Computed values

When the point defect Al<sub>Fe</sub> (site 2 of 6) in Co1 Fe9 Mn1 Pt1 (space group P4mm) (1 in 18) is calculated with MACE-MPA-0 (machine-learned potential), the substitutional energy is -0.5 eV.

When the point defect Hf<sub>Zr</sub> (next to 2 N and 2 Ru) in N2 Ru1 Zr4 (space group Cmcm) (1 in 16) is calculated with DFT-HSE06, the substitutional energy is 0.0 eV.

We ran DFT-HSE06 on Bi substituting for Mg in geikielite (MgTiO3) (space group R-3) (1 in 8) (remark: doubtful: it includes the strain energy of another functional's geometry) and found that its substitutional energy is 6.5 eV.

We ran DFT-r2SCAN on Zr substituting for Ti (13-fold site) in Ti9In3O2 (space group P-3m1) (1 in 18) and found that its substitutional energy is 0.1 eV.

We ran DFT-r2SCAN on the point defect Pd<sub>Au</sub> (site 1 of 3) in Au3 Pt1 (space group Pmm2) (1 in 24) and found that its substitutional energy is -0.3 eV.

We ran DFT-PBEsol on the point defect Mg<sub>Ag</sub> in Ag1 Cs1 S3 Te1 (space group P2<sub>1</sub>/c) (1 in 4) (remark: doubtful) and found that its substitutional energy is -1.8 eV.

We ran DFT-r2SCAN on Ta substituting for Mo in MoP2 (space group Cmc21) (1 in 12) and found that its substitutional energy is -0.2 eV.

We ran DFT-r2SCAN on P substituting for N (site 3 of 5) in InGa5N5Sb (space group P3m1) (1 in 15) and found that its substitutional energy is 1.2 eV.